Au on Zn's site in wurtzite ZnO (space group P63mc) (charge -1, Au relaxed off the site, no free-carrier scattering, 1e20 defects/cm³) was studied in PBEsol (partly with r2SCAN force constants) + T-matrix and Boltzmann transport (remark: the same calculation in r2SCAN missed its lab check on dopants that give free carriers; the defect's scattering is probably a little low; the longest shear waves are probably too slow), where its mode-averaged phonon-defect scattering rate at ν = 0.5 THz equals 0.12 ns⁻¹ and its mode-averaged phonon-defect scattering rate at ν = 1 THz equals 3.2 ns⁻¹. Within PBEsol (partly with r2SCAN force constants) + T-matrix and Boltzmann transport, In on Ge's site in diamond-cubic Ge (space group Fd-3m) (charge -1, no free-carrier scattering, 1e20 defects/cm³) (remark: the same calculation in r2SCAN missed its lab check on dopants that give free carriers; the host's gap nearly or wholly closes in this functional) is found to have a mode-averaged phonon-defect scattering rate at ν = 0.5 THz of 0.023 ns⁻¹, a mode-averaged phonon-defect scattering rate at ν = 1 THz of 0.58 ns⁻¹, a mode-averaged phonon-defect scattering rate at ν = 1.5 THz of 38 ns⁻¹, a mode-averaged phonon-defect scattering rate at ν = 2 THz of 69 ns⁻¹, a mode-averaged phonon-defect scattering rate at ν = 3 THz of 39 ns⁻¹ and a mode-averaged phonon-defect scattering rate at ν = 4 THz of 2.8 ns⁻¹. A substitutional hydrogen impurity at the nitrogen site (H_{N}) in hexagonal gallium nitride (charge state 0, off-center H resembling a vacancy-interstitial pair, defect density 1e20 cm⁻³) was studied in PBEsol (partly with r2SCAN force constants) + T-matrix and Boltzmann transport (remark: the same calculation in r2SCAN missed its lab check; from a small supercell, whose images affect the defect strongly), where its mode-averaged phonon-defect scattering rate at ν = 1 THz equals 0.59 ns⁻¹, its mode-averaged phonon-defect scattering rate at ν = 1.5 THz equals 4.2 ns⁻¹, its mode-averaged phonon-defect scattering rate at ν = 2 THz equals 26 ns⁻¹, its mode-averaged phonon-defect scattering rate at ν = 3 THz equals 89 ns⁻¹, its mode-averaged phonon-defect scattering rate at ν = 4 THz equals 63 ns⁻¹ and its mode-averaged phonon-defect scattering rate at ν = 6 THz equals 53 ns⁻¹. A substitutional boron impurity at the gallium site (B_{Ga}) in beta-gallium oxide (1 × 10²⁰ neutral defects per cm³, boron relaxed away from the tetrahedral gallium site) was studied in r2SCAN + T-matrix and Boltzmann transport (remark: this method missed its lab check; the longest shear waves are probably too slow), where its mode-averaged phonon-defect scattering rate at ν = 1 THz equals 0.35 ns⁻¹. Within HSE06 (partly with r2SCAN force constants) + T-matrix and Boltzmann transport, a substitutional titanium impurity at the aluminum site (Ti_{Al}) in w-aluminum nitride (1E20 defects/cc, defect charge +1, free-carrier scattering off) (remark: the same calculation in r2SCAN missed its lab check on dopants that give free carriers; the defect's scattering is probably a little low) is found to have a mode-averaged phonon-defect scattering rate at ν = 2 THz of 0.23 ns⁻¹, a mode-averaged phonon-defect scattering rate at ν = 3 THz of 1.3 ns⁻¹, a mode-averaged phonon-defect scattering rate at ν = 4 THz of 5.0 ns⁻¹, a mode-averaged phonon-defect scattering rate at ν = 6 THz of 66 ns⁻¹, a mode-averaged phonon-defect scattering rate at ν = 8 THz of 51 ns⁻¹ and a mode-averaged phonon-defect scattering rate at ν = 12 THz of 34 ns⁻¹. Within PBEsol (partly with r2SCAN force constants) + T-matrix and Boltzmann transport, a substitutional antimony impurity at the silicon site (Sb_{Si}) in 4H-silicon carbide (space group P6_3mc, hexagonal) (4H structure, h site of the Si sublattice, defect charge +1, 1 × 10^20 defects per cm³, scattering by free carriers omitted) (remark: the same calculation in r2SCAN missed its lab check on dopants that give free carriers; the defect's scattering is probably a little low; from a small supercell, whose images affect the defect strongly) is found to have a mode-averaged phonon-defect scattering rate at ν = 2 THz of 1.4 ns⁻¹, a mode-averaged phonon-defect scattering rate at ν = 3 THz of 13 ns⁻¹, a mode-averaged phonon-defect scattering rate at ν = 4 THz of 160 ns⁻¹, a mode-averaged phonon-defect scattering rate at ν = 6 THz of 160 ns⁻¹, a mode-averaged phonon-defect scattering rate at ν = 8 THz of 71 ns⁻¹ and a mode-averaged phonon-defect scattering rate at ν = 12 THz of 60 ns⁻¹. Within r2SCAN + T-matrix and Boltzmann transport, platinum on a lattice site (Pt_{C}) in C (carbon) (space group Fd-3m, cubic) (1E20 defects/cc, defect charge +2, free-carrier scattering off) (remark: this method missed its lab check on dopants that give free carriers) is found to have a mode-averaged phonon-defect scattering rate at ν = 4 THz of 120 ns⁻¹, a mode-averaged phonon-defect scattering rate at ν = 6 THz of 180 ns⁻¹, a mode-averaged phonon-defect scattering rate at ν = 8 THz of 52 ns⁻¹, a mode-averaged phonon-defect scattering rate at ν = 12 THz of 42 ns⁻¹, a mode-averaged phonon-defect scattering rate at ν = 16 THz of 87 ns⁻¹ and a mode-averaged phonon-defect scattering rate at ν = 24 THz of 110 ns⁻¹. Within r2SCAN + T-matrix and Boltzmann transport, a substitutional lithium impurity at the aluminum site (Li_{Al}) in zinc-blende aluminum arsenide (1E20 defects/cc, defect charge -2, free-carrier scattering off) (remark: this method missed its lab check on dopants that give free carriers; the defect's scattering is probably a little low; the change in the bonds probably reaches beyond the atoms calculated) is found to have a mode-averaged phonon-defect scattering rate at ν = 0.5 THz of 0.023 ns⁻¹, a mode-averaged phonon-defect scattering rate at ν = 1 THz of 0.41 ns⁻¹, a mode-averaged phonon-defect scattering rate at ν = 1.5 THz of 2.8 ns⁻¹, a mode-averaged phonon-defect scattering rate at ν = 2 THz of 18 ns⁻¹, a mode-averaged phonon-defect scattering rate at ν = 3 THz of 75 ns⁻¹ and a mode-averaged phonon-defect scattering rate at ν = 4 THz of 61 ns⁻¹.